{"compound": "Mn2HTe", "space_group": "P21, #4", "system": "double counting: fixed, bands: r2scan, kelvin: 600, wavelength: 5000", "method": "r2SCAN+DMFT at 600 K with no U on the anions and a fixed double counting, paramagnetic, from the conductivity under 0.5 eV", "plasma energy of the conductivity under 0.5 eV by DMFT [eV]": 2.00}
{"compound": "lithium copper manganese telluride (LiCu2Mn6Te9)", "space_group": "Pmmn, #59", "method": "r2SCAN+DMFT at 600 K with no U on the anions and a fixed double counting, paramagnetic, from the conductivity under 0.5 eV", "plasma energy of the conductivity under 0.5 eV by DMFT [eV]": 1.78}
{"compound": "strontium titanium oxide (Sr3Ti3O8)", "space_group": "Pmma, #51", "method": "r2SCAN+DMFT at 600 K with no U on the anions, paramagnetic, from the conductivity under 0.5 eV", "plasma energy of the conductivity under 0.5 eV by DMFT [eV]": 1.61}
{"compound": "iron aluminum telluride (Fe3AlTe2)", "space_group": "P63/mmc, #194", "system": "double counting: fixed, bands: r2scan, kelvin: 600, wavelength: 5000", "method": "r2SCAN+DMFT at 600 K with no U on the anions and a fixed double counting, paramagnetic, from the conductivity under 0.5 eV", "plasma energy of the conductivity under 0.5 eV by DMFT [eV]": 2.76}
{"compound": "lutetium iron silicide (Lu3Fe2Si3)", "space_group": "Cmcm, #63", "method": "r2SCAN+DMFT at 600 K with a fixed double counting, paramagnetic, from the conductivity under 0.5 eV", "plasma energy of the conductivity under 0.5 eV by DMFT [eV]": 2.71}
{"compound": "yttrium gallium ruthenium oxide (Y2GaRuO6)", "space_group": "P21/c, #14", "system": "double counting: following, bands: r2scan, kelvin: 600, wavelength: 633", "method": "r2SCAN+DMFT at 600 K with no U on the anions, paramagnetic, from the conductivity under 0.5 eV", "remark": "as a metal, which may be false", "plasma energy of the conductivity under 0.5 eV by DMFT [eV]": 0.37}
{"compound": "scandium titanium nitride (Sc7Ti4N12)", "space_group": "C2/m, #12", "system": "double counting: following, bands: r2scan, kelvin: 600, wavelength: 5000", "method": "r2SCAN+DMFT at 600 K with no U on the anions, paramagnetic, from the conductivity under 0.5 eV", "plasma energy of the conductivity under 0.5 eV by DMFT [eV]": 2.93}
{"compound": "vanadium tungsten oxide (VWO4)", "space_group": "Cmmm, #65", "method": "r2SCAN+DMFT at 600 K with no U on the anions, paramagnetic, from the conductivity under 0.5 eV", "remark": "as a metal, which may be false", "plasma energy of the conductivity under 0.5 eV by DMFT [eV]": 0.84}